Task: estimate the DD-PBE0 on HSE06 geometries result for molybdenum on the hafnium site in monoclinic HfO2 (space group No. 14) (charge +1, spin 1/2, about C1 symmetry, nucleus: O with 1 Mo at 2.05 Å and 3 Hf at 2.18 to 2.29 Å, 2.05 Å from the atom with the most spin).
Answer: isotropic ¹⁷O hyperfine constant A_iso 0.73 MHz, anisotropic ¹⁷O hyperfine coupling constant b (A∥ = a + 2b) -3.74 MHz, ¹⁷O NQCC -2.70 MHz and net spin within the atom's Voronoi cell 0.018 electrons